| formula | symmetry | system | functional | remark | highest Γ-point phonon frequency [cm-1] |
|---|---|---|---|---|---|
| triclinic C5H4N2O3S2 | P-1, No. 2 | at a pressure of 0.5 GPa | rVV10 | without LO-TO splitting | 3418 |
| rhombohedral SrPdCuZn | R3m, No. 160 | - | HSE | without LO-TO splitting | 199 |
| tetragonal PdCuSn4 | P4/mmm, No. 123 | - | PET-OMAD-S (machine-learned potential) | without LO-TO splitting | 161 |
| cubic Ba2CdSeO6 | Fm-3m, No. 225 | - | PET-OMat-S (machine-learned potential) | without LO-TO splitting | 629 |
| hexagonal CaNi2Ga | P63/mmc, No. 194 | - | GGA-PBEsol | without LO-TO splitting | 277 |
| trigonal Cu7Ag2 | P-31m, No. 162 | - | EAM (force field) | without LO-TO splitting | 217 |
| Sc2OsAu | P4/mmm | - | HSE | without LO-TO splitting | 327 |
| SnSiO4 | Pmmm | - | GGA-PBEsol | without LO-TO splitting | 900 |
| rhombohedral Ga7N6Sb | R3m, No. 160 | - | SevenNet-0 (machine-learned potential) | without LO-TO splitting | 626 |
| orthorhombic PdNiCuSn | Pmmm, No. 47 | under +1.2% shear between [001] and [010] | HSE | without LO-TO splitting | 224 |
| monoclinic Cr2TaMoC4 | P2/m, No. 10 | - | GGA-PBEsol | without LO-TO splitting | 716 |
| trigonal AuSnSb | P3m1, No. 156 | - | PET-OMAD-S (machine-learned potential) | without LO-TO splitting | 132 |